We ran r²SCAN on Sr2RhNbO6 (space group P21/m) and found that its density is 6.18 g/cm3, its energy above the convex hull of competing phases is 26 meV atom⁻¹ and its cohesive energy is 5.91 eV per atom.
When LaRu2Ga3 (space group No. 191) is calculated with r²SCAN, the atomic volume is 17.9 Å^3/atom.
We ran r²SCAN on NaZrIrSn (space group No. 216) and found that its ΔHf is -0.54 eV per atom.
When Ag2AsS2 (space group No. 12) is calculated with HSE06, the theoretical smallest direct gap is 2.24 eV.
When Ga2TiI6 (space group No. 14) is calculated with r2SCAN+D4, the net magnetization is 0.00 μB per atom.
When UNI2 (space group Immm) is calculated with r2SCAN+rVV10, the max. atomic moment is 0.91 μ_B, the volume magnetization μ0M is 0.00 T and the energy of the lowest non-ferromagnetic order relative to the ferromagnetic state is -18.8 meV per magnetic atom.
We ran PBE on TbRu3B2 (space group No. 191) and found that its shear elastic modulus is 106.8 GPa and its modulus of elasticity is 276 GPa.
We ran r2SCAN+U on Sr2FeO3I (space group No. 8) and found that its max. atomic moment is 3.71 μ_B, its volume magnetization μ0M is 0.00 T and its energy of the lowest non-ferromagnetic order relative to the ferromagnetic state is -62 meV per magnetic atom.
We ran DD-r2SCANH with spin-orbit coupling on TlAlSi2Te6 (space group No. 1) and found that its theoretical band-gap energy is 2.05 eV.
When Li7N2Cl (space group R-3m) is calculated with r2SCANh, the atomic volume is 11.7 Å^3/atom.
We ran r²SCAN on BaAu4Ga4 (space group No. 127) (spin-unpolarized) and found that its ΔHf is -0.45 eV per atom.
When PdTa2S6 (space group No. 12) is calculated with PBEsol, the ΔHf is -0.91 eV per atom.
We ran HSE06 on NaHgF4 (space group No. 119) and found that its max. atomic moment is 0.34 μ_B, its volume magnetization μ0M is 0.00 T and its energy of the lowest non-ferromagnetic order relative to the ferromagnetic state is -4 meV per magnetic atom.
When Na2MnVO4 (space group No. 7) is calculated with PBE, the ΔHf is -1.89 eV per atom.
We ran r²SCAN on Re2NiIr (space group No. 63) and found that its density is 19.24 g/cm3, its cohesive energy is 6.85 eV per atom and its DOS(EF) is 0.73 per eV per atom.
When MnFe2CoB4 (space group No. 44) is calculated with r²SCAN, the theoretical band-gap energy is 0.00 eV.